{"formula": "Sr2YO3", "sg": "P-3m1, no. 164", "case": "P-3m1 atomic arrangement with 17% mixed pairs", "xc": "SCAN+rVV10", "density of states within about 0.4 eV of the Fermi energy [states/eV per atom]": 0.188}
{"formula": "Ca3TiN3", "sg": "Cmcm, no. 63", "xc": "PBEsol", "density of states within about 0.4 eV of the Fermi energy [states/eV per atom]": 0.219}
{"formula": "Au8Ba2Bi3Sb", "sg": "Pm, no. 6", "xc": "PBEsol", "density of states within about 0.4 eV of the Fermi energy [states/eV per atom]": 0.314}
{"formula": "Ga6AlAsSb6", "sg": "R3m, no. 160", "case": "(0001) biaxial strain, ε = +2%", "xc": "r2SCAN", "density of states within about 0.4 eV of the Fermi energy [states/eV per atom]": 0.056, "strain energy [meV per atom]": 8.221, "⟨σ∥⟩ (tension positive) [GPa]": 2.333}
{"formula": "Mn2Ga2Si", "sg": "P-3m1, no. 164", "case": "in the ferromagnetic phase", "xc": "r2SCAN", "density of states within about 0.4 eV of the Fermi energy [states/eV per atom]": 0.481, "spin polarization near the Fermi level [%]": -19.35, "max. atomic spin moment ms [Bohr magnetons]": 2.393}
{"formula": "Mn6Zn7", "sg": "R-3m, no. 166", "xc": "TASK", "remark": "not the ground state", "density of states within about 0.4 eV of the Fermi energy [states/eV per atom]": 0.436, "spin polarization near the Fermi level [%]": -52.37, "max. atomic spin moment ms [Bohr magnetons]": 4.244}
{"formula": "MnCo4Ge6", "sg": "I-42m, no. 121", "xc": "GAM", "density of states within about 0.4 eV of the Fermi energy [states/eV per atom]": 0.461, "spin polarization near the Fermi level [%]": -11.23, "max. atomic spin moment ms [Bohr magnetons]": 4.157}
{"formula": "Pb2SbTe2Se", "sg": "Pm, no. 6", "xc": "WC", "density of states within about 0.4 eV of the Fermi energy [states/eV per atom]": 0.300}
{"formula": "La3Pd2O7", "sg": "I4/mmm, no. 139", "xc": "r2SCAN", "density of states within about 0.4 eV of the Fermi energy [states/eV per atom]": 0.174}
{"formula": "Pt4Ni3", "sg": "R3", "case": "spins alternating (0001) planes", "xc": "TM", "density of states within about 0.4 eV of the Fermi energy [states/eV per atom]": 1.550, "max. atomic spin moment ms [Bohr magnetons]": 0.661}
{"formula": "Co2PdSe4", "sg": "P-1, no. 2", "case": "C2/m configuration", "xc": "HSEsol", "density of states within about 0.4 eV of the Fermi energy [states/eV per atom]": 0.303}
{"formula": "Cd3Zn3SeTe5", "sg": "P2/m", "case": "at 1.5 GPa", "xc": "r2SCAN", "density of states within about 0.4 eV of the Fermi energy [states/eV per atom]": 0.312}
{"formula": "WNbSeTe3", "sg": "P3m1, no. 156", "case": "[1-100]–[11-20] shear strain: +0.75%", "xc": "r²SCAN+rVV10", "density of states within about 0.4 eV of the Fermi energy [states/eV per atom]": 0.460, "strain energy [meV per atom]": 0.179, "shear stress [GPa]": 0.293}
{"formula": "Cr2NiCu", "sg": "P4/mmm, no. 123", "xc": "PBEsol", "density of states within about 0.4 eV of the Fermi energy [states/eV per atom]": 1.048, "max. atomic spin moment ms [Bohr magnetons]": 1.454, "magnetocrystalline anisotropy energy (positive for an easy axis) [meV per atom]": 0.021, "magnetocrystalline anisotropy energy density (positive for an easy axis) [MJ/m³]": 0.309, "element-resolved orbital moment for the most magnetic element [Bohr magnetons]": -0.007}
{"formula": "Ta3WTi2C6", "sg": "P-3m1", "xc": "r²SCAN+SOC", "density of states within about 0.4 eV of the Fermi energy [states/eV per atom]": 0.316}
{"formula": "TiNb6C2N5", "sg": "Imm2, no. 44", "xc": "r²SCAN+SOC", "density of states within about 0.4 eV of the Fermi energy [states/eV per atom]": 0.428}